Simulation summary

formula; case; functional; remark; result
amorphous In-Ga-Zn oxide (In:Ga:Zn = 1:4:1); "Ga atom (bonded to 4 O; 3.96 Å from the defect) at an O vacancy (charge 0; the missing O was bonded to 3 Ga; nearest metals Ga at 1.6 Å, Ga at 1.7 Å, Ga at 2.4 Å, Ga at 2.8 Å and Ga at 3.2 Å)"; r2SCAN; "such values missed their lab check; a learned potential made the glass"; "C_Q(⁷¹Ga) 23.2 MHz; asymmetry parameter of the nuclear quadrupole interaction 0.55"
amorphous InGaZnO4 of low density (5.24 g/cm³); "Ga atom (neighbours O at 1.89, 1.89, 1.97 and 2.01 Å; H at 1.62 Å; nearest metal Zn at 2.93 Å; 1.62 Å from the defect) at interstitial H (charge -1; as H on metal; nearest metals Ga at 1.6 Å, Zn at 2.4 Å, Zn at 2.4 Å, Zn at 2.8 Å and In at 3.0 Å)"; r2SCAN; "such values missed their lab check; a learned potential made the glass; usually not the lowest form at this charge"; "C_Q(⁷¹Ga) -22.2 MHz; asymmetry parameter of the nuclear quadrupole interaction 0.61"
Ga2O3 (amorphous); "Ga atom (bonded to 5 O; 2.70 Å from the defect) at an O vacancy (charge +2; the missing O was bonded to 3 Ga; nearest metals Ga at 2.0 Å, Ga at 2.1 Å, Ga at 2.7 Å, Ga at 3.0 Å and Ga at 3.0 Å)"; r2SCAN; "such values missed their lab check; a learned potential made the glass"; "C_Q(⁷¹Ga) -26.5 MHz; asymmetry parameter of the nuclear quadrupole interaction 0.80"
amorphous In-Ga-Zn oxide (In:Ga:Zn = 1:3:2); Ga atom (bonded to 4 O at 1.82 to 1.86 Å) (the higher in coupling of 2 such), defect-free, quenched sample 4; HSE06 on r2SCAN geometries; "such values missed their lab check; a learned potential made the glass"; C_Q(⁷¹Ga) 14.0 MHz
amorphous InGaZnO_x (In/Ga/Zn molar ratio 4/2/3); "Ga atom (bonded to 4 O; 2.96 Å from the defect) at interstitial H (charge +1; as a hydroxyl; nearest metals Zn at 2.4 Å, In at 2.5 Å, Zn at 2.6 Å, In at 2.7 Å and Ga at 3.0 Å)"; LAK on r2SCAN geometries; "such values missed their lab check; a learned potential made the glass; the sign means little, as η is near 1"; C_Q(⁷¹Ga) 12.9 MHz